{"formula": "NbRhPd₂", "sg": "P4/mmm", "xc": "r2SCAN", "Fermi-level DOS projected onto Nb 4d orbitals (per eV per Nb atom)": 0.67, "Fermi-level DOS projected onto Rh 4d orbitals (per eV per Rh atom)": 0.14, "Fermi-level DOS projected onto Pd 4d orbitals (per eV per Pd atom)": 0.11}
{"formula": "LaAu₅Ga₂Sn", "sg": "P4/mmm", "xc": "r2SCAN", "Fermi-level DOS projected onto Sn 5p orbitals (per eV per Sn atom)": 0.64}
{"formula": "Y₂HfN₃", "sg": "I4/mmm", "xc": "r2SCAN", "Fermi-level DOS projected onto Y 4d orbitals (per eV per Y atom)": 0.25, "Fermi-level DOS projected onto Hf 5d orbitals (per eV per Hf atom)": 0.35, "Fermi-level DOS projected onto N 2p orbitals (per eV per N atom)": 0.059}
{"formula": "ScRu₂Ge₂", "sg": "I4/mmm", "xc": "r2SCAN", "Fermi-level DOS projected onto Sc 3d orbitals (per eV per Sc atom)": 0.75, "Fermi-level DOS projected onto Ru 4d orbitals (per eV per Ru atom)": 0.63, "Fermi-level DOS projected onto Ge 4s orbitals (per eV per Ge atom)": 0.033, "Fermi-level DOS projected onto Ge 4p orbitals (per eV per Ge atom)": 0.16}
{"formula": "La2Pd3CuSn4", "sg": "P-4m2", "xc": "r2SCAN", "Fermi-level DOS projected onto La 5d orbitals (per eV per La atom)": 0.70, "Fermi-level DOS projected onto La 4f orbitals (per eV per La atom)": 0.10, "Fermi-level DOS projected onto Pd 4d orbitals (per eV per Pd atom)": 0.21, "Fermi-level DOS projected onto Cu 3d orbitals (per eV per Cu atom)": 0.11, "Fermi-level DOS projected onto Sn 5s orbitals (per eV per Sn atom)": 0.055, "Fermi-level DOS projected onto Sn 5p orbitals (per eV per Sn atom)": 0.39}
{"formula": "AgPdSe₂", "sg": "R3m", "xc": "r2SCAN", "Fermi-level DOS projected onto Ag 4d orbitals (per eV per Ag atom)": 0.085, "Fermi-level DOS projected onto Pd 4d orbitals (per eV per Pd atom)": 0.80, "Fermi-level DOS projected onto Se 4p orbitals (per eV per Se atom)": 0.64}
{"formula": "Ta3Nb4V", "sg": "P4/mmm", "xc": "r2SCAN", "Fermi-level DOS projected onto Ta 5d orbitals (per eV per Ta atom)": 1.04, "Fermi-level DOS projected onto Nb 4d orbitals (per eV per Nb atom)": 1.11, "Fermi-level DOS projected onto V 3d orbitals (per eV per V atom)": 1.20}
{"formula": "Sr₂ZnIn₈", "sg": "P4/mmm", "xc": "r2SCAN", "Fermi-level DOS projected onto Sr 4d orbitals (per eV per Sr atom)": 0.46, "Fermi-level DOS projected onto Zn 3d orbitals (per eV per Zn atom)": 0.014, "Fermi-level DOS projected onto In 5s orbitals (per eV per In atom)": 0.10, "Fermi-level DOS projected onto In 5p orbitals (per eV per In atom)": 0.37}
{"formula": "Sc₂Ru₅GaB₂", "sg": "P4/mbm", "xc": "r2SCAN", "Fermi-level DOS projected onto Sc 3d orbitals (per eV per Sc atom)": 0.38, "Fermi-level DOS projected onto Ru 4d orbitals (per eV per Ru atom)": 1.16, "Fermi-level DOS projected onto Ga 4s orbitals (per eV per Ga atom)": 0.013, "Fermi-level DOS projected onto Ga 4p orbitals (per eV per Ga atom)": 0.24, "Fermi-level DOS projected onto B 2p orbitals (per eV per B atom)": 0.19}
{"formula": "YPdAl", "sg": "P2₁/m", "xc": "r2SCAN", "Fermi-level DOS projected onto Y 4d orbitals (per eV per Y atom)": 0.73, "Fermi-level DOS projected onto Pd 4d orbitals (per eV per Pd atom)": 0.14, "Fermi-level DOS projected onto Al 3p orbitals (per eV per Al atom)": 0.43}
{"formula": "La₈Co₂S", "sg": "C2/m", "xc": "r2SCAN", "Fermi-level DOS projected onto La 5d orbitals (per eV per La atom)": 0.77, "Fermi-level DOS projected onto La 4f orbitals (per eV per La atom)": 0.086, "Fermi-level DOS projected onto Co 3d orbitals (per eV per Co atom)": 0.55, "Fermi-level DOS projected onto S 3p orbitals (per eV per S atom)": 0.073}
{"formula": "ZrCo6Zn5", "sg": "Cmmm", "xc": "r2SCAN", "Fermi-level DOS projected onto Zr 4d orbitals (per eV per Zr atom)": 0.25, "Fermi-level DOS projected onto Co 3d orbitals (per eV per Co atom)": 0.80, "Fermi-level DOS projected onto Zn 3d orbitals (per eV per Zn atom)": 0.024}
{"formula": "MgPt₆Sn", "sg": "P4/mmm", "xc": "r2SCAN", "Fermi-level DOS projected onto Pt 5d orbitals (per eV per Pt atom)": 0.85, "Fermi-level DOS projected onto Sn 5s orbitals (per eV per Sn atom)": 0.073, "Fermi-level DOS projected onto Sn 5p orbitals (per eV per Sn atom)": 0.19}
{"formula": "Rh₃PdSn₄", "sg": "Pm", "xc": "r2SCAN", "Fermi-level DOS projected onto Rh 4d orbitals (per eV per Rh atom)": 0.39, "Fermi-level DOS projected onto Pd 4d orbitals (per eV per Pd atom)": 0.18, "Fermi-level DOS projected onto Sn 5s orbitals (per eV per Sn atom)": 0.051, "Fermi-level DOS projected onto Sn 5p orbitals (per eV per Sn atom)": 0.39}
{"formula": "Ni₄AuIn", "sg": "F4̄3m", "xc": "r2SCAN", "Fermi-level DOS projected onto Ni 3d orbitals (per eV per Ni atom)": 0.92, "Fermi-level DOS projected onto Au 5d orbitals (per eV per Au atom)": 0.10, "Fermi-level DOS projected onto In 5s orbitals (per eV per In atom)": 0.12, "Fermi-level DOS projected onto In 5p orbitals (per eV per In atom)": 0.19}
{"formula": "Au6GaSn2", "sg": "C2/m", "xc": "r2SCAN", "Fermi-level DOS projected onto Au 5d orbitals (per eV per Au atom)": 0.077, "Fermi-level DOS projected onto Ga 4s orbitals (per eV per Ga atom)": 0.088, "Fermi-level DOS projected onto Ga 4p orbitals (per eV per Ga atom)": 0.33, "Fermi-level DOS projected onto Sn 5s orbitals (per eV per Sn atom)": 0.093, "Fermi-level DOS projected onto Sn 5p orbitals (per eV per Sn atom)": 0.41}